{"compound": "Ca2Ag2STeF2", "space_group": "No. 99", "method": "rev-vdW-DF2", "effective mass of electrons [m0]": 0.28}
{"compound": "Sr3Pb5O8", "space_group": "No. 107", "system": "on the lattice of Ba3Pb5O8", "method": "PBEsol", "effective mass of electrons [m0]": 1.36}